Computed values

rev-vdW-DF2 with HSE06 band edges predicts that an interstitial Cr atom in Al₄Sb₃As in P-43m (chemically ordered alloy, elemental reservoirs (Δμ_i = 0 for all species)) (remark: a lower state may be missing; not checked against measurements) has a formation energy with Fermi level in mid gap of 1.88 eV and a most stable charge with Fermi level in mid gap of 1 e.
HSE06 hybrid DFT gives Ru replacing In in InAlP₂ in P-4m2 (Δμ_i = 0 for all elements, relative to the elemental phases) (remark: a hybrid suits this metal reservoir poorly; not checked against measurements) a formation energy with Fermi level in mid gap of 1.64 eV, a most stable charge with Fermi level in mid gap of 0.00 e, a formation energy with Fermi level at valence band top (charge +1) of 0.83 eV, a formation energy with Fermi level at valence band top (charge 0) of 1.64 eV, a formation energy with Fermi level at valence band top (charge -1) of 3.07 eV and a formation energy with Fermi level at valence band top (charge -2) of 5.11 eV.
r2SCAN+rVV10 with HSE06 band edges gives Hf replacing Sb in antimonselite (Sb₂Se₃) (Wyckoff position 4c, 5-fold coordinated by Se, mean distance 2.84 Å, elemental reservoirs) (remark: not checked against measurements) a formation energy with Fermi level in mid gap of -2.90 eV and a most stable charge with Fermi level in mid gap of 1 e.
HSE06 hybrid DFT gives Co replacing Al in YAG (Y₃Al₅O₁₂) in Ia-3d (site 16a, first shell 6 × O at 1.92 Å on average, μ_i = μ_i(elemental)) (remark: a hybrid suits this metal reservoir poorly; not checked against measurements) a formation energy with Fermi level in mid gap of 4.68 eV, a most stable charge with Fermi level in mid gap of -1 e, a formation energy with Fermi level at valence band top (charge +1) of 3.59 eV and a formation energy with Fermi level at valence band top (charge -1) of 7.82 eV.
r2SCAN+rVV10 with HSE06 band edges predicts that P on Ge's site in Ge4SeS3 in P-1 (an ordered alloy, on the 2i site with 2 S + 1 Se neighbours at a mean 2.47 Å, with the pure elements as reservoirs) (remark: not checked against measurements) has a formation energy with Fermi level in mid gap of 1.09 eV and a most stable charge with Fermi level in mid gap of 1 e.
r2SCAN with HSE06 band edges gives Pt replacing Be in wurtzite BeO in P6₃mc (Δμ_i = 0 for all elements, relative to the elemental phases) (remark: not converged with the cell's size; not checked against measurements) a formation energy with Fermi level in mid gap of 11.09 eV and a most stable charge with Fermi level in mid gap of -1 e.
HSE06 hybrid DFT gives Si replacing Ga in GaAlSb₂ in P-4m2 (chemically ordered alloy, elemental reservoirs (Δμ_i = 0 for all species)) (remark: not checked against measurements) a formation energy with Fermi level in mid gap of 1.15 eV, a most stable charge with Fermi level in mid gap of 1 e, a formation energy with Fermi level at valence band top (charge +1) of 0.60 eV and a formation energy with Fermi level at valence band top (charge 0) of 1.64 eV.
HSE06 hybrid DFT gives Cr on As's site in monoclinic As2Se3 in P21/c (on the 4e site with 3 Se neighbours at a mean 2.42 Å, with the pure elements as reservoirs) (remark: a hybrid suits this metal reservoir poorly; not checked against measurements) a formation energy with Fermi level in mid gap of -0.62 eV, a most stable charge with Fermi level in mid gap of 0.00 e, a formation energy with Fermi level at valence band top (charge +1) of -0.67 eV, a formation energy with Fermi level at valence band top (charge 0) of -0.62 eV and a formation energy with Fermi level at valence band top (charge -1) of 0.63 eV.
HSE06 hybrid DFT predicts that Pd replacing Zn in MgZn₃Se₄ in P-43m (chemically ordered alloy, elemental reservoirs (Δμ_i = 0 for all species)) (remark: a hybrid suits this metal reservoir poorly; not checked against measurements) has a formation energy with Fermi level in mid gap of 2.35 eV, a most stable charge with Fermi level in mid gap of 0.00 e, a formation energy with Fermi level at valence band top (charge +1) of 1.92 eV, a formation energy with Fermi level at valence band top (charge 0) of 2.35 eV and a formation energy with Fermi level at valence band top (charge -1) of 3.74 eV.
rev-vdW-DF2 with HSE06 band edges predicts that Ni on Sb's site in rhombohedral Sb2Te3 in R-3m (with the pure elements as reservoirs) (remark: an unsure finite-size correction; not checked against measurements) has a formation energy with Fermi level in mid gap of 0.65 eV and a most stable charge with Fermi level in mid gap of -1 e.
HSE06 hybrid DFT gives an interstitial K atom in MgZnSe₂ in P-4m2 (chemically ordered alloy, elemental reservoirs (Δμ_i = 0 for all species)) (remark: a lower state may be missing; not checked against measurements) a formation energy with Fermi level in mid gap of 1.11 eV, a most stable charge with Fermi level in mid gap of 1 e, a formation energy with Fermi level at valence band top (charge +1) of -0.36 eV and a formation energy with Fermi level at valence band top (charge 0) of 2.31 eV.
r2SCAN with HSE06 band edges predicts that Ca replacing Ta in LiNbO3-type LiTaO₃ (Δμ_i = 0 for all elements, relative to the elemental phases) (remark: not checked against measurements) has a formation energy with Fermi level in mid gap of 4.75 eV and a most stable charge with Fermi level in mid gap of -3 e.
rev-vdW-DF2 with HSE06 band edges gives Nb replacing Cd in Mg₃CdTe₄ in P-43m (chemically ordered alloy, elemental reservoirs (Δμ_i = 0 for all species)) (remark: not checked against measurements) a formation energy with Fermi level in mid gap of 2.35 eV and a most stable charge with Fermi level in mid gap of 1 e.
rev-vdW-DF2 with HSE06 band edges gives an interstitial B atom in MgZnO₂ in Pmc2₁ (chemically ordered alloy, elemental reservoirs (Δμ_i = 0 for all species)) (remark: a lower state may be missing; an unsure finite-size correction; not checked against measurements) a formation energy with Fermi level in mid gap of -0.32 eV and a most stable charge with Fermi level in mid gap of 3 e.
rev-vdW-DF2 with HSE06 band edges gives Ir on Ge's site in cristobalite-like GeSe2 in I-42d (with the pure elements as reservoirs) (remark: not checked against measurements) a formation energy with Fermi level in mid gap of 1.59 eV and a most stable charge with Fermi level in mid gap of -1 e.
r2SCAN with HSE06 band edges gives K replacing Si in zircon-type HfSiO₄ (under the most favourable growth conditions for the dopant, Δμ_K = -2.91 eV and Δμ_Si = -7.1 eV relative to the elemental phases) (remark: not converged with the cell's size; not checked against measurements) a formation energy with Fermi level in mid gap of 6.52 eV.
HSE06 hybrid DFT gives an interstitial Ag atom in zinc-blende ZnS in F-43m (Δμ_i = 0 for all elements, relative to the elemental phases) (remark: a lower state may be missing; not checked against measurements) a formation energy with Fermi level in mid gap of 2.37 eV, a most stable charge with Fermi level in mid gap of 1 e, a formation energy with Fermi level at valence band top (charge +1) of 0.68 eV and a formation energy with Fermi level at valence band top (charge -1) of 7.22 eV.
rev-vdW-DF2 with HSE06 band edges gives C replacing Sb in Al₈SbAs₇ in F-43m (chemically ordered alloy, elemental reservoirs (Δμ_i = 0 for all species)) (remark: not checked against measurements) a formation energy with Fermi level in mid gap of 0.28 eV and a most stable charge with Fermi level in mid gap of -1 e.
HSE06 hybrid DFT gives interstitial P in Zn4SeS3 in P-43m (an ordered alloy, with the pure elements as reservoirs) (remark: a lower state may be missing; not checked against measurements) a formation energy with Fermi level in mid gap of 3.53 eV, a most stable charge with Fermi level in mid gap of 0.00 e, a formation energy with Fermi level at valence band top (charge +3) of 1.40 eV, a formation energy with Fermi level at valence band top (charge +1) of 2.36 eV, a formation energy with Fermi level at valence band top (charge 0) of 3.53 eV and a formation energy with Fermi level at valence band top (charge -1) of 5.60 eV.
r2SCAN with HSE06 band edges predicts that Re replacing Y in YAl₃N₄ in Cm (chemically ordered alloy, elemental reservoirs (Δμ_i = 0 for all species)) (remark: not checked against measurements) has a formation energy with Fermi level in mid gap of 3.42 eV and a most stable charge with Fermi level in mid gap of 2 e.
r2SCAN with HSE06 band edges predicts that Sn replacing La in bixbyite La₂O₃ (site 8a, first shell 6 × O at 2.45 Å on average, μ_i = μ_i(elemental)) (remark: not checked against measurements) has a formation energy with Fermi level in mid gap of 5.19 eV and a most stable charge with Fermi level in mid gap of 1 e.
r2SCAN with HSE06 band edges gives vanadium (V, which isn't a vacancy) on Li's site in ferroelectric LiNbO3 in R3c (with the pure elements as reservoirs) (remark: not checked against measurements) a formation energy with Fermi level in mid gap of -2.43 eV and a most stable charge with Fermi level in mid gap of 3 e.
HSE06 hybrid DFT gives an interstitial Ni atom in Te-I (Δμ_i = 0 for all elements, relative to the elemental phases) (remark: an unsure finite-size correction; a lower state may be missing; a hybrid suits this metal reservoir poorly; not checked against measurements) a formation energy with Fermi level in mid gap of 0.29 eV.
r2SCAN with HSE06 band edges gives Au replacing Sc in ScAl₇N₈ in Cm (chemically ordered alloy, elemental reservoirs (Δμ_i = 0 for all species)) (remark: not checked against measurements) a formation energy with Fermi level in mid gap of 8.26 eV and a most stable charge with Fermi level in mid gap of -1 e.